Calculated properties

1. NpAlGa (space group P6/mmm), +3.6% biaxial strain parallel to (0001), zero out-of-plane strain: PBEsol+SOC magnetic moment 1.12 μB per atom
2. SnSeTe, 2D sheet: r²SCAN density of states within about 0.2 eV of the Fermi level 0.179 states/eV per atom
3. ordered CdS0.5Se0.5 (space group R-3m), shear strain of +1.5% between the [1-100] and [11-20] directions: r²SCAN mean distance to the nearest neighbour 2.759 Å, shortest distance from Se to its first shell of neighbours 2.812 Å, longest distance from Se to its first shell of neighbours 2.832 Å
4. Sr2RhCoSi2 (space group P-4m2), +3.6% biaxial strain parallel to (001), zero out-of-plane strain: r²SCAN density of states within about 0.2 eV of the Fermi level 0.633 states/eV per atom, mean in-plane stress, positive in tension 5.125 GPa
5. MgScPt2Ga2 (space group P-3m1): PET-MAD-S 1.6 (machine-learned potential) elastic constant C44 35.12 GPa, Poisson's ratio (Hill average) 0.324, longitudinal speed of sound in a polycrystal 4.148 km/s, transverse speed of sound in a polycrystal 2.116 km/s, elastic Debye temperature 276.9 K
6. Y2FeC (space group Immm), without spin polarization: GGA-PBEsol (remark: doubtful) lattice constant c 12.72 Å
7. Cs2NiIClBr2 (space group Pm): GGA-PBEsol (remark: doubtful) hole mass (harmonic mean over directions) 4.927 m_e
8. zeta-FeZn13, ε_biax = +2.4% in the (001) plane: HSE12s density of states within about 0.4 eV of the Fermi level 0.210 states/eV per atom
9. CuInSnSe4 (space group Imma): GGA-PBEsol formation energy -0.37 eV per atom
10. AgCuS6 (space group C2/m): HSE (remark: doubtful: it includes the strain energy of another functional's geometry) formation energy 0.06 eV per atom
11. Mg2Hf2SbAs (space group Cmcm), +1% biaxial strain in the (001) plane, other dimensions held: r2SCAN+D3(BJ)-ATM density of states within about 0.4 eV of the Fermi level 0.400 states/eV per atom, energy relative to the unstrained cell 2.955 meV/atom, mean in-plane stress, positive in tension 2.140 GPa
12. Li8SnPbO8 (space group Amm2), on the lattice of Li8SnGeO8: HSE computed band gap 3.68 eV
13. Ir5Pt3Ni2 (space group Cm), Cm order with 55% unlike pairs: GGA-PBEsol density of states within about 0.2 eV of the Fermi level 1.357 states/eV per atom, energy relative to the Cm order with 52% unlike pairs 15.07 meV/atom
14. WRe4Al (space group F-43m): MACE-MPA-0 (machine-learned potential) volume 15.6 Å³ per atom
15. 1T-NbS2 (space group P-3m1): rev-vdW-DF2 volume 18.9 Å³ per atom
16. Co5Pt4Ni (space group P3m1): MACE-MPA-0 (machine-learned potential) lowest optical phonon at the zone centre (negative if imaginary) 21.88 cm⁻¹